Relaxed structures from a DFT study of a C vacancy near the interface of SiO2 on 4H-SiC(11-20)

They can include metastable forms and reference structures, such as a clean host or a free molecule. Learned potentials proposed many of the starting structures, and made any amorphous part.

A periodic cell (C159H8O114Si212), relaxed in HSE06:
493
Lattice="10.6618 10.0772 0 -10.6618 10.0772 0 0.455 0.5969 26.1351" pbc="T T T"
C -2.566 12.197 0.543
C 8.098 12.196 0.542
C -4.255 9.525 0.62
C 6.41 9.524 0.622
Si -7.871 10.234 0.637
Si 2.794 10.235 0.632
C -7.842 12.157 0.6
C 2.816 12.159 0.598
Si 4.565 5.192 0.739
C -6.123 7.082 0.667
C 4.544 7.081 0.667
C -0.619 7.229 0.744
Si -4.33 7.626 0.671
Si 6.336 7.625 0.677
Si -2.554 10.293 0.728
Si 8.111 10.292 0.732
Si 4.561 15.27 0.733
Si 1.017 2.64 0.781
C 0.927 4.537 0.782
C -4.337 4.601 0.828
Si -0.748 5.359 0.789
C -9.591 9.519 0.766
C 1.071 9.522 0.756
Si 1.015 12.72 0.781
Si -4.339 12.809 0.788
Si 6.323 12.807 0.781
C 0.925 14.615 0.796
C -4.333 14.678 0.842
Si -0.749 15.435 0.807
C -0.62 17.303 0.756
Si 1.168 7.678 0.894
Si 1.166 17.753 0.907
Si -1.648 2.733 2.147
Si 0.12 0.177 2.24
C -3.399 7.114 2.225
C 7.264 7.113 2.235
Si -1.623 7.779 2.235
C -6.997 9.622 2.207
C 3.668 9.621 2.202
C -1.655 9.666 2.236
C 9.009 9.663 2.243
Si -5.222 10.231 2.169
Si 5.443 10.229 2.169
Si 0.119 10.256 2.228
Si -6.973 12.749 2.2
Si 3.69 12.749 2.194
Si -1.65 12.812 2.151
C 3.673 14.634 2.249
Si -1.622 17.854 2.248
C 0.113 2.061 2.276
C -1.645 4.625 2.265
C 3.676 4.556 2.255
Si -3.421 5.23 2.313
Si 1.903 5.167 2.288
Si -6.952 7.718 2.258
Si 3.713 7.717 2.255
C -5.209 12.119 2.272
C 0.111 12.14 2.271
C 5.454 12.117 2.267
C -1.644 14.703 2.287
Si 1.901 15.245 2.302
Si -3.421 15.307 2.329
C 1.978 7.038 2.373
C 1.976 17.115 2.387
C -4.313 9.623 3.729
C 6.353 9.62 3.731
C 2.788 12.142 3.747
C -2.538 12.173 3.729
C 8.129 12.169 3.728
Si 1.006 2.687 3.81
C -4.326 4.576 3.811
C 1.006 4.568 3.81
Si -0.761 5.221 3.793
Si 4.568 5.205 3.797
C -6.057 7.105 3.779
C -0.753 7.123 3.778
C 4.607 7.104 3.78
Si -4.291 7.739 3.766
Si 1.029 7.729 3.818
Si 6.374 7.737 3.774
C -9.641 9.617 3.78
C 1.022 9.618 3.764
Si -7.868 10.251 3.76
Si -2.544 10.281 3.762
Si 2.796 10.25 3.753
Si 8.123 10.277 3.77
C -7.876 12.143 3.754
Si -4.321 12.765 3.795
Si 1.005 12.765 3.802
Si 6.346 12.763 3.787
C 1.006 14.647 3.831
C -4.325 14.654 3.83
Si -0.763 15.298 3.822
Si 4.567 15.282 3.784
C -0.753 17.198 3.795
Si 1.029 17.804 3.837
Si 0.13 0.179 5.327
Si -1.648 2.7 5.296
C -1.664 4.586 5.301
C 3.669 4.58 5.329
Si -3.433 5.215 5.325
Si 1.901 5.217 5.323
C -3.415 7.112 5.304
C 1.917 7.11 5.337
C 7.248 7.109 5.318
Si -6.968 7.73 5.313
Si -1.647 7.745 5.305
Si 3.694 7.73 5.309
C -6.979 9.62 5.301
C -1.655 9.636 5.296
C 3.688 9.618 5.294
C 9.012 9.631 5.309
Si 5.464 10.248 5.29
Si -5.205 10.252 5.289
Si 0.125 10.259 5.304
C -5.209 12.144 5.325
C 0.119 12.147 5.329
C 5.465 12.14 5.321
Si -6.987 12.767 5.306
Si -1.655 12.78 5.298
Si 3.683 12.765 5.296
C -1.661 14.666 5.346
C 3.679 14.656 5.318
Si 1.906 15.288 5.347
Si -1.642 17.817 5.326
C 0.125 2.069 5.352
Si -3.443 15.291 5.355
C 1.917 17.187 5.359
C 0.99 4.59 6.823
Si -0.778 5.22 6.811
C -6.078 7.101 6.839
C -0.754 7.117 6.834
C 4.578 7.102 6.844
Si -4.308 7.734 6.837
Si 6.357 7.728 6.849
Si 1.018 7.753 6.844
C -4.315 9.624 6.831
C 1.016 9.634 6.839
C 6.357 9.618 6.835
Si 2.799 10.25 6.836
Si -7.864 10.253 6.848
Si -2.542 10.263 6.835
Si 8.135 10.258 6.85
C 2.796 12.143 6.834
C -2.547 12.155 6.84
C 8.143 12.151 6.849
Si 4.575 15.284 6.849
Si 1.02 2.712 6.892
C -4.317 4.578 6.854
Si 4.519 5.211 6.887
C -9.644 9.641 6.875
C -7.871 12.147 6.85
Si -4.327 12.77 6.866
Si 1.017 12.767 6.865
Si 6.357 12.767 6.858
C -4.349 14.659 6.891
C 1.019 14.655 6.876
Si -0.755 15.293 6.869
C -0.746 17.191 6.859
Si 1.027 17.819 6.883
C -1.661 4.591 8.335
Si 0.153 0.217 8.434
Si -1.626 2.712 8.4
C 3.563 4.581 8.448
Si -3.421 5.215 8.373
Si 1.717 5.291 8.394
C -3.412 7.108 8.364
C 7.259 7.106 8.38
C 1.911 7.155 8.366
Si -6.961 7.719 8.375
Si 3.694 7.728 8.369
Si -1.646 7.751 8.36
C -6.974 9.605 8.38
C -1.65 9.633 8.366
C 3.691 9.615 8.373
C 9.035 9.639 8.388
Si -5.205 10.248 8.38
Si 5.466 10.245 8.377
Si 0.13 10.251 8.385
C -5.215 12.148 8.403
C 0.128 12.143 8.405
C 5.468 12.138 8.393
Si -7.003 12.765 8.4
Si -1.649 12.768 8.385
Si 3.688 12.759 8.374
C 3.696 14.648 8.388
C -1.645 14.655 8.394
Si -3.423 15.286 8.404
Si 1.92 15.282 8.405
C 1.925 17.178 8.402
Si -1.626 17.816 8.392
C 0.181 2.163 8.503
Si -0.641 5.285 9.736
C -4.28 4.568 9.918
Si 4.563 5.186 9.935
C -6.058 7.087 9.894
C 4.595 7.079 9.887
C -0.747 7.151 9.884
Si -4.286 7.721 9.903
Si 1.032 7.728 9.912
Si 6.369 7.717 9.912
C -4.308 9.61 9.912
C 1.022 9.619 9.926
C 6.354 9.608 9.913
Si -7.852 10.217 9.932
Si -2.533 10.244 9.912
Si 2.798 10.232 9.913
Si 8.133 10.245 9.921
C -7.822 12.093 9.94
C -2.537 12.138 9.922
C 2.796 12.125 9.899
C 8.138 12.14 9.925
Si -4.313 12.756 9.943
Si 1.021 12.758 9.948
Si 6.359 12.755 9.934
C -4.312 14.644 9.934
C 1.036 14.646 9.941
Si -0.74 15.279 9.92
Si 4.602 15.272 9.92
C -0.729 17.174 9.919
Si 1.042 17.798 9.936
C -9.634 9.612 9.95
Si 1.13 2.739 10.158
Si -1.618 2.682 11.449
C -1.495 4.575 11.359
Si -3.333 5.197 11.414
C 1.911 6.967 11.401
C -3.36 7.091 11.423
C 7.288 7.088 11.436
Si 3.692 7.65 11.411
Si -6.94 7.692 11.428
Si -1.599 7.73 11.44
C -1.645 9.615 11.443
C 3.675 9.558 11.444
Si 5.444 10.224 11.447
Si 3.681 12.74 11.426
C -1.621 14.643 11.45
C 3.754 4.511 11.49
Si 1.947 4.966 11.492
C -6.964 9.578 11.465
C 9.018 9.603 11.451
Si -5.199 10.227 11.458
Si 0.131 10.245 11.465
C -5.178 12.113 11.497
C 0.122 12.144 11.508
C 5.454 12.122 11.472
Si -6.942 12.713 11.463
Si -1.649 12.756 11.459
C 3.715 14.623 11.45
Si -3.402 15.269 11.464
Si 1.946 15.272 11.471
C 1.945 17.165 11.459
Si -1.603 17.796 11.456
Si 0.135 20.304 11.496
C 0.125 2.03 11.586
Si -0.668 5.205 12.936
C -5.987 7.012 12.89
C 4.659 7.008 12.888
Si -4.255 7.715 12.942
Si 6.393 7.72 12.945
C -7.904 12.082 12.935
C 2.748 12.085 12.899
C -4.231 4.551 12.975
Si 4.624 5.133 13.023
C -0.693 7.085 12.975
Si 1.089 7.681 12.976
C -4.337 9.604 12.985
C 1.017 9.574 12.982
C 6.316 9.611 12.977
Si -7.877 10.203 13
Si -2.562 10.21 12.978
Si 2.776 10.202 12.975
Si 8.098 10.212 12.977
C -2.555 12.105 12.994
C 8.107 12.114 12.977
Si -4.304 12.743 13.048
Si 6.353 12.745 13.021
C -4.258 14.627 13.027
C 1.099 14.678 13.04
Si 4.636 15.214 12.981
Si -0.696 15.29 12.961
C -0.692 17.171 12.995
Si 1.092 17.796 13.014
C 1.017 19.667 13.024
Si 1.032 2.677 13.127
C 1.104 4.57 13.108
Si 1.034 12.78 13.054
Si -1.666 2.71 14.43
C -1.594 4.589 14.442
Si -6.777 7.655 14.39
Si 3.873 7.662 14.383
C -1.654 9.531 14.447
Si 3.59 12.649 14.416
Si -1.658 12.787 14.435
Si -3.345 5.276 14.466
C -3.377 7.135 14.487
C 7.275 7.141 14.493
C 2.092 7.18 14.515
Si -1.619 7.676 14.501
C -6.925 9.496 14.491
C 3.727 9.503 14.474
C 8.996 9.537 14.461
Si 0.055 10.185 14.485
C 5.378 12.101 14.55
Si -7.064 12.647 14.452
C -1.6 14.667 14.47
Si -3.351 15.359 14.496
C 2.102 17.257 14.527
Si -1.627 17.757 14.517
Si 0.046 20.262 14.523
C 0.073 2 14.634
C 3.753 4.473 14.602
Si 2.02 5.301 14.619
Si -5.195 10.196 14.577
Si 5.457 10.203 14.563
C -5.276 12.096 14.575
C 0.083 12.088 14.58
C 3.757 14.551 14.565
Si 2.02 15.38 14.582
H -2.141 9.903 15.356
H 8.499 9.91 15.363
H 2.896 12.144 15.616
O -5.877 7.238 15.724
O 4.774 7.249 15.719
H -7.757 12.14 15.653
O -4.203 4.972 15.821
O 0.987 5.044 15.85
O -0.936 6.903 15.821
O -4.436 9.438 15.824
O 0.576 9.443 15.84
O 6.21 9.45 15.817
O -7.589 9.451 15.794
O 3.071 9.454 15.781
O 0.99 15.111 15.809
O -0.942 16.976 15.836
Si -0.622 5.296 15.889
Si 1.797 8.387 15.942
O 8.445 12.415 15.945
O -5.158 12.745 15.872
O 5.483 12.739 15.852
O -4.201 15.064 15.859
Si -0.616 15.37 15.898
O 0.571 19.497 15.865
O 0.323 2.402 16.02
Si -4.343 7.794 15.962
Si 6.307 7.806 15.962
O -2.179 12.398 15.956
O 0.36 12.479 15.969
Si -5.642 14.334 15.994
Si 5.014 14.331 15.97
Si 1.804 18.454 15.957
Si -1.002 2.804 16.94
Si -0.946 12.865 16.928
O -1.071 4.425 17.19
O -1.024 14.483 17.201
O 1.672 7.608 17.34
O 1.68 17.665 17.349
O 4.386 4.587 17.426
O -3.712 7.47 17.425
O 6.947 7.484 17.421
O 4.394 14.659 17.41
O -1.037 2.086 18.347
O -0.952 12.142 18.335
Si 1.713 7.8 18.94
Si -3.504 8.103 18.914
Si 7.162 8.107 18.914
Si 1.72 17.863 18.948
O -2.071 8.866 18.983
O 8.594 8.871 18.985
Si -6.11 14.363 18.994
Si 4.557 14.357 18.98
O -4.817 9.024 19.144
O 5.848 9.023 19.147
O -7.38 8.066 19.239
O 3.279 8.07 19.232
O 0.602 8.914 19.332
O -6.678 12.91 19.311
O 3.947 12.924 19.309
O 0.605 18.972 19.339
O -4.552 14.408 19.386
O 6.118 14.363 19.369
O -6.908 10.455 19.636
O 3.766 10.46 19.609
O 1.388 6.482 19.83
O 1.402 16.54 19.832
Si -1.355 2.116 19.924
O 3.735 5.349 19.865
Si -6.258 9.027 19.867
Si 4.403 9.029 19.86
Si -1.331 12.201 19.899
O 3.769 15.439 19.856
Si -0.842 9.213 19.999
Si -0.837 19.284 20.003
O -3.468 7.062 20.141
O 7.205 7.064 20.139
O -2.877 12.56 20.131
O 7.762 12.519 20.208
O 1.717 1.978 20.275
Si -7.352 11.829 20.268
Si 3.305 11.82 20.261
O 1.709 12.019 20.283
O -0.99 10.744 20.452
O 9.697 10.74 20.451
O -0.485 3.207 20.729
O -0.47 13.285 20.726
Si -3.778 13.779 20.66
Si 6.867 13.767 20.674
Si 2.461 5.715 20.78
Si 2.487 15.779 20.773
Si 0.996 2.984 21.312
O -2.935 4.867 21.347
Si 1.008 13.049 21.311
O 1.755 4.404 21.383
O -0.933 8.426 21.397
O -6.073 8.652 21.425
O 4.58 8.661 21.421
O 1.797 14.453 21.365
O -2.925 14.949 21.352
O -0.935 18.499 21.403
Si -3.487 6.356 21.594
Si -3.487 16.436 21.592
O 3.729 11.848 21.815
O -6.936 11.874 21.824
O -4.83 13.304 21.764
O 5.793 13.331 21.774
O 3.017 6.615 22.011
O 3.026 16.678 22.011
O -5 6.377 22.178
O 5.656 6.38 22.161
Si -6.258 7.371 22.393
Si 4.4 7.377 22.387
O -2.547 7.017 22.727
Si -5.652 12.29 22.689
Si 4.998 12.288 22.69
O -2.556 17.098 22.732
O 1.009 2.325 22.799
Si -1.672 8.367 22.824
O 1.013 12.405 22.803
Si -1.673 18.443 22.83
O -4.759 11.005 23.018
O 5.912 11.018 23.016
O -2.669 9.588 23.15
O 7.995 9.591 23.152
O -6.282 7.89 23.918
O 4.39 7.891 23.914
Si -3.465 10.744 23.949
Si 7.201 10.748 23.949
O -0.532 8.292 23.975
O -2.585 12.107 23.962
O 8.089 12.105 23.961
O -0.534 18.365 23.983
O -0.62 3.778 24.079
O -6.119 12.994 24.053
O 4.517 12.979 24.054
O -0.629 13.854 24.074
Si 0.859 3.141 24.182
Si 0.852 13.225 24.183
O 2.227 4.021 24.363
O 2.214 14.113 24.368
O -3.071 4.557 24.462
O -3.074 14.639 24.47
Si -2.014 3.307 24.776
Si -2.021 13.385 24.777
Si 3.64 3.667 25.142
Si 3.629 13.748 25.141
Si -6.715 8.351 25.392
Si 3.953 8.351 25.388
Si -0.366 8.986 25.417
O -4.184 10.474 25.404
O 6.483 10.476 25.405
Si -0.367 19.058 25.425
Si -2.902 5.794 25.524
O -3.228 7.413 25.48
O 7.444 7.411 25.49
O -6.801 9.987 25.5
O 0.958 9.962 25.55
O 3.867 9.987 25.497
O -1.523 10.115 25.543
O 9.141 10.112 25.549
Si -2.898 15.869 25.537
O 0.763 2.455 25.65
O 4.315 5.093 25.558
O 0.758 12.538 25.65
O 4.311 15.172 25.55
O 0.956 20.035 25.56
O -1.293 5.657 25.692
O 2.465 7.75 25.713
H 6.008 12.966 25.75
O -1.29 15.723 25.709
O 2.461 17.825 25.724
H -4.655 12.969 25.758
H 1.905 5.527 26.043
H 1.903 15.612 26.06

A periodic cell (C159H8O114Si212, charge -1, net moment 1 μB), relaxed in HSE06:
493
Lattice="10.6618 10.0772 0 -10.6618 10.0772 0 0.455 0.5969 26.1351" pbc="T T T"
C -2.568 12.192 0.545
C 8.095 12.19 0.54
C -4.256 9.52 0.623
C 6.408 9.518 0.623
Si -7.871 10.228 0.637
Si 2.791 10.228 0.636
C -7.843 12.152 0.6
C 2.814 12.152 0.597
Si 4.562 5.187 0.746
C -6.123 7.076 0.667
C 4.542 7.075 0.671
C -0.62 7.222 0.748
Si -4.33 7.62 0.675
Si 6.334 7.619 0.682
Si -2.554 10.287 0.732
Si 8.109 10.286 0.733
Si 4.56 15.265 0.736
Si 1.016 2.635 0.781
C 0.927 4.531 0.786
C -4.337 4.595 0.831
Si -0.749 5.352 0.795
C -9.592 9.513 0.764
C 1.07 9.514 0.76
Si 1.012 12.713 0.783
Si -4.341 12.803 0.792
Si 6.321 12.802 0.783
C 0.922 14.608 0.796
C -4.336 14.672 0.845
Si -0.751 15.429 0.811
C -0.622 17.297 0.755
Si 1.167 7.67 0.902
Si 1.165 17.746 0.906
Si -1.65 2.727 2.149
Si 0.119 0.17 2.239
C -3.399 7.107 2.227
C 7.262 7.106 2.237
Si -1.623 7.771 2.242
C -6.997 9.615 2.205
C 3.666 9.615 2.205
C -1.656 9.658 2.239
C 9.007 9.656 2.241
Si -5.223 10.224 2.173
Si 0.118 10.248 2.235
Si 5.44 10.223 2.172
Si -6.975 12.743 2.203
Si 3.687 12.742 2.196
Si -1.652 12.805 2.155
C 3.671 14.627 2.25
Si -1.624 17.847 2.25
C 0.111 2.054 2.27
C 3.674 4.55 2.26
C -1.645 4.619 2.268
Si -3.421 5.223 2.318
Si 1.901 5.16 2.299
Si -6.952 7.712 2.26
Si 3.71 7.71 2.263
C -5.211 12.112 2.273
C 0.108 12.132 2.272
C 5.451 12.111 2.265
C -1.647 14.696 2.288
Si 1.899 15.238 2.304
Si -3.424 15.3 2.335
C 1.976 7.031 2.38
C 1.975 17.107 2.384
C -4.314 9.616 3.73
C 6.349 9.614 3.731
C 2.784 12.135 3.746
C -2.541 12.166 3.73
C 8.124 12.162 3.723
Si 1.002 2.68 3.808
C -4.327 4.57 3.812
C 1.005 4.561 3.819
Si -0.761 5.212 3.802
Si 4.563 5.198 3.806
C -6.057 7.098 3.778
C -0.754 7.115 3.782
C 4.604 7.098 3.785
Si -4.29 7.732 3.77
Si 1.028 7.719 3.831
Si 6.37 7.73 3.779
C -9.642 9.607 3.773
C 1.019 9.61 3.769
Si -7.87 10.244 3.76
Si 2.793 10.243 3.758
Si -2.544 10.273 3.768
Si 8.12 10.27 3.77
C -7.879 12.135 3.752
Si -4.324 12.758 3.799
Si 1.002 12.757 3.804
Si 6.343 12.757 3.789
C -4.328 14.648 3.832
C 1.003 14.638 3.829
Si -0.766 15.29 3.825
Si 4.567 15.275 3.787
C -0.754 17.19 3.793
Si 1.028 17.796 3.836
Si 0.128 0.168 5.322
C 0.12 2.057 5.335
Si -1.652 2.691 5.294
C -1.664 4.578 5.304
C 3.667 4.572 5.335
Si -3.431 5.207 5.33
Si 1.896 5.202 5.35
C -3.414 7.105 5.306
C 1.914 7.1 5.348
C 7.245 7.102 5.319
Si -6.967 7.724 5.313
Si -1.644 7.735 5.316
Si 3.689 7.721 5.319
C -6.98 9.612 5.297
C -1.656 9.628 5.301
C 3.683 9.612 5.296
C 9.009 9.621 5.304
Si -5.207 10.245 5.292
Si 5.459 10.242 5.292
Si 0.124 10.25 5.313
C -5.212 12.137 5.325
C 0.117 12.14 5.33
C 5.458 12.134 5.318
Si -6.993 12.76 5.311
Si -1.658 12.772 5.303
Si 3.68 12.759 5.297
C 3.678 14.649 5.317
C -1.664 14.658 5.346
Si 1.906 15.279 5.346
Si -1.645 17.808 5.327
Si -3.449 15.284 5.362
C 1.918 17.174 5.353
C 0.993 4.574 6.849
Si -0.77 5.204 6.827
C -6.076 7.097 6.838
C -0.751 7.107 6.84
C 4.573 7.097 6.85
Si -4.303 7.728 6.842
C -4.316 9.619 6.832
C 1.014 9.627 6.845
C 6.349 9.611 6.833
Si -7.869 10.245 6.846
Si 2.795 10.245 6.842
Si 8.127 10.248 6.846
Si -2.541 10.255 6.842
C -7.878 12.138 6.846
C -2.55 12.149 6.842
C 2.793 12.139 6.835
C 8.127 12.139 6.835
Si 1.007 2.693 6.884
C -4.317 4.575 6.854
Si 4.503 5.204 6.903
Si 1.022 7.739 6.867
Si 6.349 7.721 6.853
C -9.643 9.613 6.856
Si -4.334 12.766 6.87
Si 1.014 12.763 6.867
Si 6.352 12.763 6.855
C -4.356 14.654 6.893
C 1.018 14.65 6.875
Si -0.758 15.286 6.87
Si 4.577 15.281 6.85
C -0.748 17.18 6.856
Si 1.028 17.804 6.876
C -1.658 4.574 8.338
C 0.141 2.07 8.432
Si -1.631 2.694 8.38
Si -3.407 5.207 8.377
C -3.405 7.103 8.367
C 1.913 7.149 8.386
C 7.251 7.099 8.381
Si -6.962 7.72 8.373
Si -1.631 7.735 8.378
Si 3.686 7.725 8.38
C -6.978 9.604 8.376
C -1.647 9.626 8.371
C 3.689 9.617 8.377
C 9.019 9.614 8.38
Si -5.209 10.249 8.38
Si 5.463 10.245 8.378
Si 0.13 10.251 8.392
Si 10.798 10.259 8.403
C -5.223 12.147 8.402
C 0.124 12.145 8.406
C 5.466 12.139 8.39
Si -7.018 12.769 8.404
Si -1.653 12.766 8.387
Si 3.688 12.761 8.374
C 3.697 14.649 8.387
C -1.649 14.653 8.394
Si -3.43 15.282 8.406
Si 1.921 15.28 8.404
C 1.925 17.173 8.397
Si -1.636 17.805 8.39
C 3.555 4.58 8.459
Si 1.668 5.266 8.492
Si -0.549 5.23 9.725
C -4.277 4.572 9.917
Si 4.554 5.194 9.941
C -6.056 7.092 9.891
C -0.728 7.132 9.895
C 4.592 7.091 9.898
Si -4.281 7.723 9.902
Si 1.042 7.742 9.933
Si 6.365 7.721 9.914
C -9.641 9.606 9.934
C -4.309 9.614 9.91
C 1.022 9.636 9.932
C 6.354 9.613 9.912
Si -7.866 10.231 9.924
Si -2.533 10.246 9.913
Si 2.799 10.244 9.916
Si 8.133 10.244 9.914
C -7.858 12.105 9.926
C -2.542 12.141 9.923
C 2.795 12.136 9.899
C 8.137 12.138 9.916
Si -4.322 12.762 9.941
Si 1.02 12.763 9.949
Si 6.365 12.761 9.929
C -4.315 14.649 9.936
C 1.035 14.649 9.94
Si -0.742 15.281 9.92
Si 4.607 15.277 9.918
C -0.731 17.172 9.915
Si 1.04 17.799 9.93
Si 1.045 2.75 10.045
Si -1.611 2.693 11.437
C -1.483 4.58 11.356
Si -3.314 5.204 11.406
C -3.354 7.099 11.421
C 7.289 7.096 11.437
Si -6.941 7.704 11.421
Si -1.586 7.73 11.434
Si 3.705 7.696 11.428
C -1.642 9.622 11.444
C 3.69 9.596 11.448
C 9.017 9.607 11.444
Si 5.452 10.246 11.446
Si -6.975 12.744 11.443
Si 3.684 12.752 11.424
C 3.717 14.633 11.448
C -1.622 14.651 11.45
C 3.749 4.54 11.495
Si 1.951 5.107 11.453
C 1.943 7.079 11.452
C -6.969 9.588 11.455
Si -5.207 10.242 11.451
Si 0.131 10.259 11.47
C -5.199 12.13 11.488
C 5.459 12.139 11.469
C 0.119 12.158 11.51
Si -1.653 12.764 11.458
Si -3.404 15.278 11.464
Si 1.948 15.28 11.468
C 1.946 17.17 11.453
Si -1.603 17.803 11.45
Si 0.134 20.316 11.479
C 0.122 2.033 11.556
Si -0.654 5.221 12.923
C -5.985 7.026 12.883
C 4.668 7.029 12.896
Si -4.251 7.728 12.933
Si 6.397 7.735 12.945
C -7.909 12.098 12.923
C 2.749 12.107 12.901
C -4.225 4.567 12.971
Si 4.622 5.151 13.017
C -0.682 7.106 12.977
Si 1.1 7.728 12.993
C -4.339 9.618 12.977
C 1.015 9.613 12.999
C 6.322 9.627 12.976
Si -7.88 10.22 12.987
Si -2.562 10.22 12.974
Si 2.779 10.225 12.978
Si 8.103 10.226 12.969
C -2.562 12.118 12.993
C 8.108 12.126 12.969
Si -4.315 12.757 13.037
Si 6.36 12.762 13.015
C -4.256 14.641 13.029
C 1.1 14.692 13.039
Si 4.642 15.229 12.974
Si -0.696 15.301 12.958
C -0.691 17.182 12.991
Si 1.094 17.808 13.003
C 1.019 19.677 13.009
Si 1.034 2.711 13.079
C 1.116 4.603 13.085
Si 1.032 12.795 13.054
Si -1.66 2.728 14.414
C -1.589 4.607 14.435
Si -6.777 7.671 14.381
Si 3.875 7.68 14.387
C -1.655 9.548 14.45
Si -7.072 12.667 14.437
Si 3.595 12.668 14.413
Si -1.665 12.803 14.432
Si -3.337 5.293 14.459
C -3.374 7.152 14.481
C 2.095 7.203 14.528
C 7.281 7.157 14.494
Si -1.614 7.692 14.495
C -6.925 9.511 14.48
C 3.731 9.524 14.477
C 9.004 9.553 14.452
Si 0.051 10.211 14.495
C 5.382 12.118 14.545
C -1.6 14.683 14.471
Si -3.352 15.374 14.495
C 2.102 17.272 14.52
Si -1.622 17.774 14.511
Si 0.052 20.285 14.502
C 0.078 2.025 14.602
C 3.752 4.491 14.598
Si 2.016 5.319 14.602
Si -5.197 10.212 14.566
Si 5.463 10.221 14.559
C -5.284 12.111 14.566
C 0.078 12.11 14.585
C 3.762 14.57 14.561
Si 2.022 15.396 14.577
H -2.15 9.916 15.356
H 8.509 9.93 15.354
H -7.758 12.159 15.642
H 2.903 12.166 15.616
O -5.877 7.254 15.717
O 4.777 7.272 15.726
O -4.197 4.993 15.818
O 0.99 5.065 15.844
O -0.939 6.919 15.823
O -7.584 9.465 15.788
O -4.439 9.455 15.818
O 0.576 9.466 15.85
O 3.072 9.482 15.784
O 6.218 9.469 15.816
O 5.491 12.759 15.848
O 0.994 15.129 15.809
O -0.935 16.995 15.833
Si -0.618 5.312 15.879
Si 1.8 8.411 15.944
O 8.456 12.428 15.934
O -5.154 12.761 15.861
O -4.203 15.083 15.86
Si -0.612 15.389 15.893
Si 1.804 18.475 15.943
O 0.578 19.525 15.851
O 0.335 2.425 15.993
Si -4.343 7.811 15.95
Si 6.311 7.825 15.957
O -2.184 12.42 15.959
O 0.357 12.507 15.973
Si -5.644 14.348 15.983
Si 5.021 14.351 15.96
Si -0.986 2.819 16.919
Si -0.95 12.891 16.925
O -1.063 4.437 17.183
O -1.023 14.508 17.203
O 1.679 7.636 17.347
O 1.678 17.689 17.34
O 4.389 4.592 17.424
O -3.717 7.489 17.42
O 6.95 7.501 17.421
O 4.399 14.674 17.404
O -1.014 2.098 18.33
O -0.957 12.165 18.334
Si 1.717 7.814 18.944
Si -3.506 8.116 18.908
Si 7.166 8.118 18.912
Si 1.723 17.871 18.938
O -2.07 8.874 18.985
O 8.599 8.881 18.986
Si -6.106 14.365 18.987
Si 4.557 14.363 18.97
O -4.816 9.04 19.149
O -7.373 8.062 19.234
O 3.283 8.073 19.249
O 5.853 9.034 19.157
O 0.607 8.927 19.344
O -6.652 12.903 19.308
O 3.95 12.927 19.294
O 0.613 18.981 19.343
O -4.551 14.423 19.391
O 6.115 14.372 19.369
O -6.929 10.451 19.637
O 3.765 10.466 19.614
O 1.388 6.492 19.829
O 1.401 16.546 19.82
Si -1.344 2.13 19.902
O 3.727 5.338 19.864
Si -6.26 9.031 19.865
Si 4.408 9.037 19.868
Si -1.335 12.213 19.897
O 3.764 15.437 19.853
Si -0.842 9.224 20.001
Si -0.831 19.296 20.001
O -3.473 7.071 20.134
O 7.21 7.072 20.135
O -2.881 12.567 20.135
O 7.772 12.533 20.182
O 1.726 2.005 20.267
Si -7.347 11.835 20.264
Si 3.307 11.831 20.255
O 1.711 12.032 20.28
O -0.991 10.756 20.448
O 9.705 10.755 20.44
O -0.482 3.219 20.72
O -0.473 13.293 20.727
Si -3.78 13.787 20.661
Si 6.873 13.772 20.664
Si 2.46 5.724 20.777
Si 2.483 15.785 20.766
Si 0.996 2.999 21.309
O -2.932 4.874 21.337
Si 1.005 13.057 21.31
O 1.748 4.423 21.394
O -0.934 8.439 21.4
O -6.075 8.657 21.424
O 4.587 8.673 21.43
O 1.789 14.465 21.364
O -2.923 14.956 21.352
O -0.931 18.517 21.403
Si -3.489 6.362 21.585
Si -3.484 16.444 21.587
O -6.93 11.875 21.82
O 3.731 11.866 21.809
O -4.829 13.312 21.769
O 5.811 13.326 21.771
O 3.022 6.625 22.005
O 3.024 16.685 22.003
O -5.002 6.38 22.17
O 5.659 6.388 22.157
Si -6.26 7.374 22.389
Si 4.404 7.384 22.389
O -2.549 7.02 22.719
Si -5.65 12.294 22.69
Si 5.003 12.293 22.687
O -2.551 17.104 22.726
O 1.01 2.332 22.792
Si -1.674 8.37 22.826
O 1.012 12.408 22.8
Si -1.672 18.45 22.828
O -4.758 11.009 23.019
O 5.906 11.017 23.019
O -2.673 9.588 23.152
O 7.991 9.593 23.151
O -6.284 7.887 23.916
O 4.389 7.888 23.919
O -0.535 8.29 23.978
Si -3.467 10.745 23.953
Si 7.197 10.748 23.952
O -2.583 12.105 23.964
O 8.084 12.105 23.961
O 4.52 12.987 24.049
O -0.535 18.366 23.982
O -0.622 3.774 24.077
O -6.124 12.995 24.052
O -0.63 13.851 24.076
Si 0.859 3.142 24.18
Si 0.852 13.223 24.184
O 2.226 4.023 24.363
O 2.215 14.109 24.367
O -3.071 4.556 24.461
O -3.075 14.636 24.471
Si -2.016 3.305 24.779
Si -2.021 13.382 24.783
Si 3.638 3.666 25.146
Si 3.629 13.744 25.143
Si -6.715 8.345 25.393
Si 3.952 8.345 25.394
Si -0.368 8.98 25.422
O -4.185 10.472 25.406
O 6.48 10.471 25.406
Si -0.369 19.054 25.427
Si -2.901 5.789 25.529
O -3.227 7.407 25.482
O 7.44 7.405 25.491
O -6.802 9.982 25.499
O 3.864 9.982 25.5
O -1.524 10.11 25.546
O 9.138 10.107 25.548
Si -2.901 15.864 25.542
O 0.765 2.451 25.645
O 4.314 5.09 25.561
O 0.955 9.956 25.553
O 0.758 12.532 25.648
O 4.31 15.168 25.552
O 0.954 20.03 25.558
O -1.293 5.65 25.695
O 2.463 7.745 25.717
H 6.007 12.965 25.749
O -1.293 15.718 25.712
O 2.459 17.82 25.721
H -4.655 12.966 25.759
H 1.906 5.525 26.051
H 1.9 15.606 26.061
